First-principles data

rhombohedral AlCd$_{16}$Bi$_7$Sb$_8$O$_{48}$ (space group R3, #146) by r2SCANh => formation enthalpy -1.4 eV/atom
tetragonal FeLi$_2$I$_4$ (space group P-42m, #111) by r2SCAN+rVV10 => formation enthalpy -0.9 eV/atom